Formula & Space group & System & measured & Functional & Remark & Result \\
\hline
tetragonal La2HfRh4Ge3 & P-4m2 & neutral germanium-site vacancy (4-fold site), 30-atom cell & - & DFT (r2SCAN) & - & average DOS within approximately ±0.4 eV of the Fermi level 0.518 states/eV per atom \\
Fe2P-type Pd2Ge & - & substitutional lead impurity at the palladium site (11-fold site), 16.7% Pb & - & r2SCAN+SOC & - & average DOS within approximately ±0.4 eV of the Fermi level 0.353 states/eV per atom \\
GdTe3 & - & Se substituting for Te (6-fold site) in a sheet, 1 in 24 & - & DFT (r2SCAN) & - & average DOS within approximately ±0.4 eV of the Fermi level 0.240 states/eV per atom; cell spin magnetic moment 55.76 μ_B; maximum site-projected spin moment 7.081 μ_B \\
cubic Ti6InBi & Pm-3 & neutral antisite bismuth on the titanium sublattice, 32-atom cell & - & DFT (PBEsol) & - & average DOS within approximately ±0.4 eV of the Fermi level 1.321 states/eV per atom \\
orthorhombic Sr4Pt3P & Pmm2 & - & - & hybrid DFT (HSE06) & - & average DOS within approximately ±0.4 eV of the Fermi level 0.237 states/eV per atom \\
orthorhombic Ta2RuCo5 & Cmmm & substitutional niobium impurity at the tantalum site, 1 in 8 & - & OFR2 & - & average DOS within approximately ±0.4 eV of the Fermi level 1.035 states/eV per atom \\
tetragonal MnNi5Sb & P4/mmm & substitutional rhenium impurity at the manganese site, 1 in 4 & - & DFT (PBEsol) & - & average DOS within approximately ±0.4 eV of the Fermi level 0.831 states/eV per atom; spin polarization near the Fermi level 10.96 %; cell spin magnetic moment 14.27 μ_B; maximum site-projected spin moment 3.285 μ_B \\
hexagonal Nb2WMoSe8 & P-6m2 & substitutional bismuth impurity at the niobium site, 1 in 6 & - & DFT (r2SCAN) & - & average DOS within approximately ±0.4 eV of the Fermi level 0.320 states/eV per atom \\
tetragonal Be12Pd & I4/mmm & substitutional cadmium impurity at the palladium site, 1 in 4 & - & DFT (PBEsol) & - & average DOS within approximately ±0.4 eV of the Fermi level 0.202 states/eV per atom \\
trigonal Mg3Y3AuCu2 & P31m & neutral antisite gold on the copper sublattice, 27-atom cell & - & v2-sregTM & - & average DOS within approximately ±0.4 eV of the Fermi level 0.842 states/eV per atom \\
LaIr2Si2 & Fmmm & - & - & DFT (r2SCAN) & - & average DOS within approximately ±0.4 eV of the Fermi level 0.340 states/eV per atom \\
rhombohedral Ba3Cr2O8 & R-3m & substitutional calcium impurity at the barium site (6-fold site), 1 in 6 & - & DFT (r2SCAN) & doubtful: the cells may differ in a second way, such as a distortion that only some of them made, so their differences needn't come from the stated change & average DOS within approximately ±0.4 eV of the Fermi level 0.255 states/eV per atom \\
triclinic TaWS3Te & P1 & neutral antisite tungsten on the sulfur sublattice (site 5 of 6), 24-atom cell & - & r2SCAN+rVV10 & - & average DOS within approximately ±0.4 eV of the Fermi level 0.300 states/eV per atom \\
cubic La3Sb & Pm-3m & neutral nitrogen interstitial, 32-atom cell & - & DFT (r2SCAN) & - & average DOS within approximately ±0.4 eV of the Fermi level 1.119 states/eV per atom \\
Mn3Fe3CoPt & Pmm2 & neutral Pt-on-Co antisite, 32-atom cell & - & DFT (r2SCAN) & - & average DOS within approximately ±0.4 eV of the Fermi level 0.842 states/eV per atom; spin polarization near the Fermi level -12.46 %; cell spin magnetic moment 78.07 μ_B; maximum site-projected spin moment 3.288 μ_B \\
MnCo2Ge & I4/mmm & - & MnCo2Ge (L21, Fm-3m): ordered moment 3.6 μB (for Mn) & HSE12s & - & average DOS within approximately ±0.4 eV of the Fermi level 0.295 states/eV per atom; spin polarization near the Fermi level -38.72 %; maximum site-projected spin moment 4.287 μ_B \\
orthorhombic TiMo & Pmmn & - & - & r2SCAN+SOC & - & average DOS within approximately ±0.4 eV of the Fermi level 0.950 states/eV per atom \\
cubic AuSb & Fm-3m & neutral antisite antimony on the gold sublattice, 32-atom cell & - & DFT (PBEsol) & doubtful & average DOS within approximately ±0.4 eV of the Fermi level 0.509 states/eV per atom \\
Ba2Au3Cu & Fmmm & - & - & vdW-DF3-opt2 & - & average DOS within approximately ±0.4 eV of the Fermi level 0.397 states/eV per atom \\
tetragonal La2AlSi2 & P4/mbm & neutral aluminum-site vacancy, 30-atom cell & - & DFT (PBEsol) & - & average DOS within approximately ±0.4 eV of the Fermi level 0.457 states/eV per atom \\
Sr2Rh4AgSb3 & P-4m2 & Pd substituting for Rh (site 1 of 3), 1 in 16 & - & BEEF-vdW & - & average DOS within approximately ±0.4 eV of the Fermi level 0.662 states/eV per atom \\
Mg2VO4 & Fd-3m & Hf substituting for V, 1 in 4 & - & DFT (r2SCAN) & - & average DOS within approximately ±0.4 eV of the Fermi level 0.174 states/eV per atom; spin polarization near the Fermi level 99.95 %; cell spin magnetic moment 3 μ_B; maximum site-projected spin moment 0.871 μ_B \\
Ti6C5F & C2/m & neutral C vacancy (site 2 of 3), 36-atom cell & - & hybrid DFT (HSE06) & - & average DOS within approximately ±0.4 eV of the Fermi level 0.260 states/eV per atom \\
tetragonal NiZrP2 & P4/nmm & - & - & DFT (r2SCAN) & - & average DOS within approximately ±0.4 eV of the Fermi level 0.484 states/eV per atom \\
Rh4Cu5 & I4/mmm & - & - & rev-vdW-DF2 & - & average DOS within approximately ±0.4 eV of the Fermi level 1.097 states/eV per atom \\
trigonal Hf4Se7Te & P3m1 & substitutional iodine impurity at the selenium site (site 4 of 7), 1 in 21 & - & rev-vdW-DF2 & - & average DOS within approximately ±0.4 eV of the Fermi level 0.250 states/eV per atom \\
B20 PdAl & - & substitutional zinc impurity at the palladium site, 1 in 16 & - & DFT (r2SCAN) & - & average DOS within approximately ±0.4 eV of the Fermi level 0.160 states/eV per atom \\
tetragonal Au2AgIn2Sn & P-4m2 & - & - & r2SCAN+SOC & - & average DOS within approximately ±0.4 eV of the Fermi level 0.349 states/eV per atom \\
tetragonal Ir4CuAl5 & P4/mmm & - & - & r2SCAN+rVV10 & - & average DOS within approximately ±0.4 eV of the Fermi level 0.217 states/eV per atom \\
Pt2Sn3 & P63/mmc & - & - & optB88-vdW & - & average DOS within approximately ±0.4 eV of the Fermi level 0.376 states/eV per atom \\
hexagonal Ti2RhPtGa2 & P-6m2 & substitutional niobium impurity at the titanium site, 25% Nb & - & LAK & - & average DOS within approximately ±0.4 eV of the Fermi level 0.532 states/eV per atom \\
Sc5Se4S & I4/m & neutral Sc vacancy (next to 2 S and 4 Se), 30-atom cell & - & r2SCAN+rVV10 & doubtful: the average over energy may be far from the value at the Fermi level itself, and can even change the other way & average DOS within approximately ±0.4 eV of the Fermi level 0.502 states/eV per atom \\